1. Sc4InAl3N8 in R3m: HSE06 mean electron effective mass 0.44 m_e
2. KNaCdS2 in I-4m2: PBEsol mean electron effective mass 0.23 m_e
3. CdAl₄As₄Te in R3m: PBEsol (remark: doubtful) mean electron effective mass 0.34 m_e
4. TlPbTeCl in R3m: WC mean electron effective mass 0.21 m_e
5. BiPTe₂I₂ in Pm: r2SCAN+D3(BJ) (remark: doubtful) mean electron effective mass 0.35 m_e
6. Al₆P₂As₃Sb in P3m1: optB86b-vdW (remark: doubtful) mean electron effective mass 0.21 m_e
7. NaAgSe in F-43m: TASK mean electron effective mass 0.16 m_e
8. Rb2TaNbS6 in Imm2: HSE06 mean electron effective mass 0.75 m_e
9. Cs₂ThCl₅I in I4mm: PBEsol (remark: doubtful) mean electron effective mass 4.80 m_e
10. CdPb₃Se₃Te in R3m: HISS (remark: doubtful) mean electron effective mass 0.26 m_e
11. BeZn3TeS3 in R3m: r²SCAN mean electron effective mass 0.27 m_e
12. Ag₃Sb₁₁ in Cm: HSE06 mean electron effective mass 0.25 m_e
13. BaSrTiS₄ in P2₁/m: PBEsol mean electron effective mass 1.03 m_e
14. Cu₂HgIn₂S₅ in Cm: HSE06 mean electron effective mass 0.13 m_e
15. AgCd₂AlS₄ in I4̄2m: HSE06 mean electron effective mass 0.21 m_e
16. KBrCl2 in R-3m: LDA mean electron effective mass 0.87 m_e
17. SrSnS₂ in R3̄m: vdW-DF2 mean electron effective mass 0.28 m_e
18. Rh₄Sb₃AsSe₄ in R3: optB86b-vdW mean electron effective mass 0.33 m_e
19. ZrTeH2 in R3m: r²SCAN mean electron effective mass 0.32 m_e
20. LiYTe₂ in I4₁/amd: TASK mean electron effective mass 0.35 m_e
21. Mg₃Zn₃SnO₈ in C2/m: HSE06 mean electron effective mass 0.28 m_e
22. Cu₃Sc₂AlO₆ in C2/m: PBEsol (remark: doubtful) mean electron effective mass 0.98 m_e
23. SnHf2SiO8 in Immm: PBEsol mean electron effective mass 0.39 m_e
24. BaSrAuP in F4̄3m: LDA mean electron effective mass 0.12 m_e
25. In₂SSe₂ in I4₁md: TASK mean electron effective mass 0.33 m_e
26. KHBr₂ in C2/c: LDA mean electron effective mass 0.38 m_e
27. In2Al3P5 in I-4m2: TPSS mean electron effective mass 0.33 m_e
28. SrPb₂O₂Cl₂ in C2/m: r2SCAN+rVV10 mean electron effective mass 0.57 m_e
29. HgZn3S3Te in P3m1: HSE06 mean electron effective mass 0.15 m_e
30. SrAlGaS₂Se₂ in Ama2: PBEsol mean electron effective mass 0.50 m_e
31. Na₂LaO₆I in R3̄: r²SCAN mean electron effective mass 0.80 m_e
32. tristrontium diarsenide in P3̄m1: vdW-DF3-opt2 mean electron effective mass 0.45 m_e